Task: estimate the r2SCAN result for N on O's site in amorphous In-Ga-Zn oxide (In:Ga:Zn = 3:2:1) (at an O site originally bonded to Ga at 1.84 Å, In at 2.08 Å, In at 2.11 Å) (remark: a learned potential made the glass; not checked against measurements, and a related check on crystals missed; a single hole may be bound too weakly; one site in one model).
Answer: effective correlation energy U 0.52 eV

Q: What does r2SCAN give for an O vacancy near the amorphous SiO$_2$/β-Ga$_2$O$_3$($\bar{2}$01) interface (within a-SiO$_2$, 1.4 Å beyond interface 1, first shell of 2 Si) (remark: one site in one model; not converged with the cell's size; the same calculation in HSE06 missed its lab check)?
A: The effective correlation energy U (charge +1) is -1.24 eV.

Q: What does HSE06 on r2SCAN geometries give for an In atom (bonded to 6 O; to 5 O without the defect; 3.72 Å from the defect) at an O vacancy (charge +2; the missing O was bonded to 1 In, 1 Ga and 1 Zn; nearest metals Ga at 2.1 Å, Zn at 2.1 Å, In at 2.3 Å, In at 3.7 Å and In at 3.8 Å) in amorphous In-Ga-Zn oxide (In:Ga:Zn = 2:1:1) (remark: such values missed their lab check, which had only other elements; a learned potential made the glass)?
A: The quadrupole coupling C_Q of ¹¹⁵In is -245 MHz.

Q: What does rev-vdW-DF2 give for the band of the rock of CH3 bonded to C (mixed with the rock of CH3 bonded to N; rock of CH2 bonded to C and N; the highest in wavenumber of 4 such; one mode per cell) at the reacting site after the step N-H* + Hf(NEtMe)4 → N-Hf(NEtMe)3* + HNEtMe on α-cristobalite SiO2(101) with 4.9 NH2 per nm² (1.6 nm² cell) (remark: not checked against measurements; one of several forms of this termination; the product may have lower forms)?
A: The infrared intensity (per cell, field normal to the surface) is 12 km/mol.

Q: What does B2GP-PLYP-D3(BJ)//ωB97X-D3(BJ) give for the removal of one chlorine atom from an isolated MgCl(NH$_2$) molecule to leave Mg(NH$_2$) (remark: not checked against measurements)?
A: The bond dissociation energy at 0 K is 4.79 eV.

Q: What does r2SCAN+rVV10 give for the reaction Si(OH)(OtBu)3 → C12H27O4Si* + H* (by O-H scission; Si(OH)(OtBu)3 = tris(tert-butoxy)(hydroxy)silane) on clean Ru(0001) (A = 1.01 nm² per cell) (remark: crowded by its periodic images)?
A: The O-H distance at the transition state (a bond that the reaction breaks) is 1.31 Å, the lower bound on the transition state's imaginary frequency is 1261 cm-1 and the zero-point correction to the transition-state energy (relative to the separated reactants) is -0.28 eV.

Q: What does PBE0-D3(BJ)/SMD//B3LYP-D4 give for the reaction H$_3$PO$_4$ + SiH(SiH$_3$)$_3$ → Si(SiH$_3$)$_3$(OP(O)(OH)$_2$) + H$_2$ in aqueous solution (un-ionized molecules at 1 M in pure water, without explicit solvation) (remark: checked against only a few measurements)?
A: The Gibbs energy of reaction at 25 °C is -27.0 kJ/mol.

Q: What does LDA give for a rocksalt (RS) Al$_{0.67}$Sc$_{0.33}$N supercell with substitutional doping of 2.08 Ca per 100 cations and 2.08 O per 100 anions (unstressed, disorder represented by a single Al$_{31}$Sc$_{16}$CaN$_{47}$O quasirandom cell) (remark: the same calculation in r2SCAN+rVV10 missed its lab check)?
A: The energy relative to the wurtzite phase is 18.2 meV per formula unit.